formula & case & functional & remark & result \\
\hline
bare (0001) face of ruthenium & reaction C2F3O2* + H2 → CF3COOH + H* at a full inhibitor layer of CF3COOH (bound by CF3COOH → C2O2F3* + ½ H2; 6.3 per nm²), 1.57 nm² periodic slab, gas held at 10 Pa & transition-state theory on optB88-vdW//r2SCAN+rVV10 & r2SCAN+rVV10 missed its lab check on layers' densities and losses; the loss may only thin the layer & log10 of net reaction events per site per second at 150 °C, disregarding competing reactions -3.7; log10 of net reaction events per site per second at 250 °C, disregarding competing reactions -2.5; log10 of net reaction events per site per second at 350 °C, disregarding competing reactions -1.7; log10 of net reaction events per site per second at 450 °C, disregarding competing reactions -1.1 \\
dried amorphous SiO2 surface exposing strained Si sites (free OH density 1.4 nm⁻²) & reaction HfCl4 → HfCl3* + Cl* at a full inhibitor layer of (dimethylamino)trimethylsilane (bound by SiMe3(NMe2) → SiC3H9* + C2H6N*; 0.7 per nm²), cell footprint 1.45 nm² & r2SCAN+rVV10 & one patch of a glass that a learned potential made; the slab has a lower form & Hf–O distance between the reacting atoms in the transition state 2.09 Å; Cl–Si distance between the reacting atoms in the transition state 2.21 Å; Hf–Cl distance between the reacting atoms in the transition state 2.64 Å; O–Si distance between the reacting atoms in the transition state 2.25 Å \\
clean TiN(100) & reaction LaCp3 → C15H14La* + H* (by C-H scission, on the surface's metal atoms; LaCp3 = tris(cyclopentadienyl)lanthanum) at a full inhibitor layer of aniline (bound by aniline → C6H6N* + ½ H2; 4.5 per nm²), 1.78 nm² periodic slab, gas held at 10 Pa & transition-state theory on rev-vdW-DF2//r2SCAN+rVV10 & not checked against measurements; its electronic state is in doubt; other bonds change too; with estimated vibrations & Arrhenius activation energy of the surface reaction starting from the adsorbed state at 250 °C 2.92 eV; log10 of the rate constant from the adsorbed state in s⁻¹ at 250 °C -15.4 \\
bare (0001) face of cobalt & reaction CoCp(CO)2 → Co(C5H5)(CO)* + CO* (CoCp(CO)2 = dicarbonyl(cyclopentadienyl)cobalt) at a full inhibitor layer of (dimethylamino)trimethylsilane (bound by SiMe3(NMe2) → SiC5H14N* + ½ H2; 2.0 per nm²), less one molecule per cell,, 1.47 nm² periodic slab, gas held at 10 Pa & transition-state theory on rev-vdW-DF2//r2SCAN+rVV10 & not checked against measurements; the product can fall back, so it assumes a further step that takes 1 s; with estimated vibrations & log10 of net reaction events per site per second at 150 °C, disregarding competing reactions 2.7; log10 of net reaction events per site per second at 250 °C, disregarding competing reactions 2.3; log10 of net reaction events per site per second at 350 °C, disregarding competing reactions 2.0 \\